Calculated properties

Within RPBE ΔSCF on r2SCAN+rVV10 geometries, a surface Ni atom (bonded to 4 Si, and to I of the adsorbate; 0.1 Å above the adsorbate-free surface's top heavy atom; one of 2 alike) beside intact adsorbed SiI4 on clean (010)-oriented NiSi surface (Pnma convention, b shorter than a and c) (coverage 0.89 per nm²) (remark: its lab check passed, but had no case like this; the thin slab distorts; the surface is metastable, as it has a lower form; partly dissociated, with a bond stretched by over 18%; its calibration, in a metal, may not carry over; at best metastable, as a reacted form is lower) is found to have a Ni 2p3/2 core-level binding energy relative to EF (calibrated against one experimental peak) of 852.96 eV.